First-principles data

Ca5Si2Bi (#69), neutral silicon-site vacancy (VSi), 32-site supercell, all Δμ = 0 relative to the elemental phases by LDA (remark: doubtful: it includes the strain energy of another functional's geometry) => formation energy 2.30 eV
CsKSiH6 (110) surface (#216), film thickness 5.7 Å by HSE06 => ionization potential 4.73 eV
Sn3Si2CGe4 (#5) by r2SCAN => formation energy 0.18 eV per atom
CoPtCuAl5 (P4mm), (110) surface, 4.0 Å film by HSE06 => density of states within about 0.2 eV of the Fermi level 0.421 states/eV per atom, spin polarisation near the Fermi level -5.80 %, largest spin moment on one atom 1.805 μB
IrAgGe2 (100) surface (#31), film thickness 7.4 Å by PBEsol => work function 4.33 eV
B19 WIr (110) surface, film thickness 8.2 Å by PBEsol => density of states within about 0.2 eV of the Fermi level 0.866 states/eV per atom
Y3CuGeSe7 (#173) by B1WC => calculated widest gap near the Fermi level 2.253 eV, calculated gap between filled and empty levels 2.253 eV
CaMgNi2In4 (#38), barium substituting for calcium (BaCa), substituted fraction x = 1/4 by HSE06 => substitution energy 0.58 eV
FePt5 (#123) by MEAM (force field) => volume 14.5 Å³ per atom
Nb4Ir3Rh (#47), neutral iridium-site vacancy (VIr) (next to 2 Ir, 8 Nb and 2 Rh), 32-site supercell, all Δμ = 0 relative to the elemental phases by r2SCAN => formation energy 3.34 eV
ordered In0.25Ga0.75Sb (#221) by SevenNet-0 (machine-learned potential) => bulk modulus 47 GPa
Cd2SiF8 (#12) by PET-MAD-S 1.6+D3(BJ) (machine-learned potential) => formation energy -2.91 eV per atom
Sc2ZrAl6 (#191), neutral aluminum-on-scandium antisite (AlSc), 54-site supercell, all Δμ = 0 relative to the elemental phases by r2SCAN => formation energy 1.99 eV
wurtzite MgS (11-20) surface (#186), film thickness 14.1 Å by LDA (remark: doubtful: it includes the strain energy of another functional's geometry) => surface energy 0.73 J/m²
Ba2AlSnAs (#11) by r2SCAN => bulk modulus 30 GPa
Co2Se2BrCl (P-1) by rVV10 (remark: doubtful: it relaxed to a cell whose proportions differ from the given one's by over 8%) => hole mass (harmonic mean over directions) 1.735 m_e, shear modulus (Hill average) 20.22 GPa, Young's modulus (Hill average) 51.88 GPa, highest zone-centre vibration of the computed cell 283.3 cm⁻¹, energy of mixing from CoSeBr and CoSeCl in the C2/m structure 0.808 meV/atom, Poisson's ratio (Hill average) 0.283